Calculations on a nanosheet of Pt3Se4Te2 (bilayer, 180° twist, Se on top of Te) with r²SCAN (remark: doubtful) yield a density of states N(E) averaged over approximately E_F ± 0.2 eV of 0.236 states/eV per atom.

With r²SCAN, we obtain for a nanosheet of NbS2 a density of states N(E) averaged over approximately E_F ± 0.2 eV of 0.628 states/eV per atom.

Calculations on a nanosheet of PtClBr (bilayer, parallel stacking, Br over Br) with r²SCAN+rVV10 yield a density of states N(E) averaged over approximately E_F ± 0.2 eV of 1.875 states/eV per atom.

Calculations on a nanosheet of TaS2 (bilayer, parallel stacking, S over Ta) with LDA yield a density of states N(E) averaged over approximately E_F ± 0.2 eV of 0.496 states/eV per atom and an interlayer binding energy E_b of the two sheets of 0.244 J/m^2.

Calculations on a nanosheet of HfSTe (bilayer, parallel stacking, Te over Hf) with PBE yield a density of states N(E) averaged over approximately E_F ± 0.2 eV of 0.165 states/eV per atom.

With LDA (VWN), we obtain for a nanosheet of IrO2 (180°-twisted bilayer with O directly above non-interfacial O) a density of states N(E) averaged over approximately E_F ± 0.2 eV of 0.855 states/eV per atom.

Calculations on a nanosheet of TiSe2 (bilayer, parallel stacking, Se above subsurface Se) with PBE+D3(BJ) yield a density of states N(E) averaged over approximately E_F ± 0.2 eV of 0.288 states/eV per atom and an interlayer binding energy E_b of the two sheets of 0.541 J/m^2.

With PBE+D3(BJ), we obtain for a nanosheet of VS2 a density of states N(E) averaged over approximately E_F ± 0.2 eV of 0.596 states/eV per atom, an electron spin polarization in an energy window around E_F of -2.57 % and a largest atomic spin magnetic moment of 0.381 Bohr magnetons.

With PBE+D2, we obtain for a sheet of ZrCl (two layers, parallel, Cl over Zr) (remark: doubtful) a density of states N(E) averaged over approximately E_F ± 0.2 eV of 0.243 states/eV per atom.

With r²SCAN, we obtain for a nanosheet of ZrSeTe (bilayer, 180° twist, Se on top of Zr) a density of states N(E) averaged over approximately E_F ± 0.2 eV of 0.189 states/eV per atom.

Calculations on a nanosheet of B2CTe with rev-vdW-DF2 yield a density of states N(E) averaged over approximately E_F ± 0.2 eV of 0.398 states/eV per atom.

With LDA (VWN), we obtain for a nanosheet of Ta2SiS2 (2L, θ = 180°, S atop S) a density of states N(E) averaged over approximately E_F ± 0.2 eV of 0.363 states/eV per atom.